[DFT (r2SCAN)] CuAu-type InGaAs2, H in an interstitial position adjacent to S incorporated on the As sublattice, In and Ga in alternate (001) planes (the real alloy is mostly random), charge 0, Cs symmetry, local vibrational mode: the 5th highest of 5 (remark: may lie within the host's longitudinal optical band): harmonic vibrational wavenumber = 283 cm⁻¹, harmonic wavenumber ω for the ³⁴S-labeled defect (³⁴S replacing its own ³²S) = 276 cm⁻¹
[HSE06 on r2SCAN geometries] As-doped InGaZnO4 (R3m, 11.1% of In sites substituted, 1.4×10²¹ cm⁻³), crystal with Ga and Zn in separate layers, periodic array of neutral dopants, at the undoped r2SCAN lattice, site symmetry m, no spin-orbit coupling (remark: not checked against measurements; another form is close in energy, and other methods may prefer it): ΔE_VBM (doped minus undoped, host cores aligned) = 0.009 eV, Bloch character retained by the valence band edge = 96 %, As share of the VB edge = 0.0 %
[r2SCAN + harmonic transition-state theory] ordinary Si–O bond near the interface between the SiO2 film and the polar surfaces of GaN, 1.4 Å into the amorphous SiO2 from interface 2, the N face, (000-1), of GaN against SiO2, total charge 0, reaction: Si-O + H2 → Si-H + H-O (remark: one path at one site in one model; the bonds that change differ from those named; may include a change elsewhere in the stack; only H's modes are counted; no tunnelling; not checked against measurements): H/D KIE for the forward step at 125 °C = 1.1, H/D KIE for the forward step at 400 °C = 1.6, kH/kD for the reverse reaction at 125 °C = 3.5, kH/kD for the reverse reaction at 400 °C = 2.4
[LAK on r2SCAN geometries] a-InGaO (In:Ga = 1:1), Ga atom (bonded to 4 O; 3.45 Å from the defect) at interstitial H (charge -1; as a hydroxyl; nearest metals Ga at 2.3 Å, Ga at 2.6 Å, In at 2.6 Å, In at 2.9 Å and Ga at 3.1 Å) (remark: such values missed their lab check; a learned potential made the glass; metals trap two of the electrons, and in HSE06 such forms are almost never as stable as charge +1; includes a lasting rearrangement of the glass): ⁷¹Ga quadrupolar coupling constant C_Q = -11.0 MHz
[r2SCAN molecular dynamics] initially bare Ru(0001), then modified (added N: 1.3 per nm²), recoil ejection of N from the surface, kick along the outward normal to the N atom, which has 3 N-Ru bonds to the surface and is outermost, 0.76 nm² cell at 0 K, one trajectory after a recoil of 6.583 eV: perpendicular kinetic energy E⊥ of N at 5.9 fs = 4.86 eV, perpendicular kinetic energy E⊥ of N at 13.69 fs = 2.05 eV, perpendicular kinetic energy E⊥ of N at 26.27 fs = 0.81 eV, perpendicular kinetic energy E⊥ of N at 42.99 fs = 0.44 eV, perpendicular kinetic energy E⊥ of N at 65.45 fs = 0.29 eV
[rev-vdW-DF2] hydrogen loss from adsorbed (CH3)3CNH2 ((CH3)3CNH2* → CH3C(CH2)(CH3)NH2* + H*) on the Rh(111) slab carrying 1.9 preadsorbed C5H4Me groups per nm², 1.57 nm² cell (remark: this method missed its lab check on clean surfaces' barriers; the clean surface's cell may differ in width): transition-state energy relative to that on the clean surface, both referenced to the gas phase = 0.38 eV
[DFT (r2SCAN)] a-InGaO (In:Ga = 1:5), O atom (bonded to 1 In and 2 Ga; 3.00 Å from the defect) at interstitial H (charge -1; as a hydroxyl; nearest metals Ga at 2.4 Å, In at 2.6 Å, Ga at 2.6 Å, Ga at 2.9 Å and In at 3.2 Å) (remark: such values missed their lab check; a learned potential made the glass; metals trap two of the electrons, and in HSE06 such forms are almost never as stable as charge +1; includes a lasting rearrangement of the glass): ¹⁷O quadrupolar coupling constant C_Q = 5.50 MHz, electric field gradient asymmetry parameter = 0.62
[rev-vdW-DF2] the reaction SiCl4* → SiCl3* + Cl* on Si-terminated tetragonal MoSi2(112) precovered with 6.5 Br per nm², 1.24 nm² cell (remark: this method missed its lab check on clean surfaces' barriers; the layer has a lower arrangement that the search missed; the surface itself rearranges; the layer rearranges into a higher form than its reference, and a lower one may exist; it binds differently on the clean surface): transition-state energy relative to that on the clean surface, both referenced to the gas phase = 1.04 eV